- stepped 4H-SiC(000$\bar{1}$) surface with bilayer steps, H-terminated except at the reaction site, reaction C2H2(g) → C2H2* (addition to dangling bonds; one C atom bonds to each site) at two neighbouring atoms of a step's edge (bare Si and bare Si), 2.62 nm² cell: RPBE//r2SCAN+rVV10 (remark: r2SCAN+rVV10 missed its lab check on barriers; a spin crossing wasn't calculated; a structure isn't fully relaxed; its electronic state is in doubt) activation barrier relative to an intermediate 0.09 eV, apparent activation energy (TS relative to the separated reactants) 0.17 eV, reverse barrier 3.48 eV, overall barrier height, largest energy difference between any state and a later, higher one 0.17 eV
- Cl/Si(111), reaction SiH3(g) + Cl* → SiH3Cl(g) (abstraction by a radical) at a surface Si atom, 1.15 nm² cell: HSE06-D3(BJ)//r2SCAN+rVV10 (remark: r2SCAN+rVV10 missed its lab check on barriers; a barrierless path may exist) reaction barrier with respect to the adsorbed initial state 0.18 eV, ΔE‡ relative to separated reactants -0.02 eV, backward activation energy from the adsorbed product complex 0.89 eV, overall E$_{a}$ (max. rise from any state to a later state, incl. desorption) 0.38 eV
- bare (100) facet of NiO, etch step CH3Cl(g) → CH3 (on 1 Ni) + Cl (on 1 Ni) (CH3Cl breaking its C-Cl bond), 1.38 nm² cell: HSE06-D3(BJ)//r2SCAN+rVV10 (remark: not checked against measurements; a structure isn't fully relaxed; its electronic state is in doubt; no Hubbard U) energy barrier from the adsorbed state 2.66 eV, energy of the transition state relative to the isolated reactants 2.14 eV, reverse barrier 0.94 eV, maximum energy climb along the reaction path, from any state to a later one 2.66 eV
- Cl-terminated Si$_{0.5}$Ge$_{0.5}$(100)-(2×1) (one Cl per dimer atom), reaction Cl* + SiH3Me → H* + SiH2MeCl (SiH3Me = methylsilane), 1.22 nm² cell: rev-vdW-DF2//r2SCAN+rVV10 (remark: r2SCAN+rVV10 missed its lab check on barriers; one random arrangement of the alloy) reaction barrier from the adsorbed state 1.13 eV, apparent barrier (transition state vs. separated reactants) 0.95 eV
- SiO$_{2}$ (amorphous, OH surface density 4.1/nm²), etch step (*O)3SiF + MeOH(g) → (*O)2SiF(OCH3) + *OH (MeOH breaking the Si-O back bond), at the Si that starts bonded to F at 1.58, O at 1.60, O at 1.61 and O at 1.63 Å, whose 1.63 Å bond breaks, 1.45 nm² cell: HSE06-D3(BJ)//r2SCAN+rVV10 with a ωB97M-V cluster correction (remark: r2SCAN+rVV10 missed its lab check on barriers; one patch of a glass that a learned potential made; one site of one small amorphous model; the reference surface relaxed to a lower form; the surface is metastable, as it has a lower form) activation energy E$_{a}$ with respect to the adsorbed reactant state 1.50 eV, E(TS) − E(separated reactants) 0.89 eV, reverse barrier 2.01 eV
- Cl-covered Au(111) (3.4 Cl atoms per nm² on the terrace), etch step *AuCl2 + *Cl → AuCl3(g) (the Au is an adatom, and takes Cl from the terrace), 1.16 nm² cell: r2SCAN+rVV10 (remark: not checked against measurements; the saddle may be that of another motion) E$_{TS}$ − E$_{IS}$ 1.09 eV, backward barrier from the adsorbed product state 0.03 eV, overall activation barrier including product desorption (maximum energy increase from any state to a subsequent one) 3.94 eV
- amorphous Si$_{3}$N$_{4}$, surface groups: 4.3 NH$_{2}$/nm² + 4.3 NH/nm², reaction C3H7Cl2Si* + H* → C3H8 + Cl2Si* at a full inhibitor layer of trichloro(propyl)silane (bound by Si(nPr)Cl3 + H* → SiC3H7Cl2* + HCl; 2.6 per nm²), 1.16 nm² cell: rev-vdW-DF2//r2SCAN+rVV10 (remark: r2SCAN+rVV10 missed its lab check on layers' densities and losses; its edge-sharing tetrahedra may be unusually reactive; one patch of a glass that a learned potential made; the slab has a lower form) E$_{a}$ 3.16 eV, ΔE$_{r}$ (products adsorbed on the surface) 0.49 eV, reaction energy to the separated products 0.55 eV, product desorption energy 0.06 eV
- amorphous HfO$_{2}$ with 6.7 OH per 100 Å² of surface, reaction C4H12NSi* + H2 → C4H13NSi + H* at a full inhibitor layer of bis(dimethylamino)dimethylsilane (bound by SiMe2(NMe2)2 + H* → SiC4H12N* + C2H7N; 1.7 per nm²), 1.19 nm² cell: r2SCAN+rVV10 (remark: this method missed its lab check on layers' densities and losses; from a constrained structure, not a true saddle; one patch of a glass that a learned potential made) reaction barrier from the adsorbed state 2.68 eV, apparent barrier (transition state vs. separated reactants) 2.63 eV